[DFT-LDA] Pt2CoW2Si4 [P3m1]: formation energy per atom = -0.07 eV atom⁻¹
[MACE-MPA-0 (machine-learned potential)] HfCu [Pm-3m]: formation energy per atom = -0.10 eV atom⁻¹